First-principles data

HSEsol predicts that orthorhombic MoWGe₂Si₂ [Amm2] (remark: doubtful: it includes the strain energy of another functional's geometry) has an energy of mixing ΔE_mix (reference states: WGeSi and MoGeSi, both in space group Fmm2) of -1.995 meV/atom.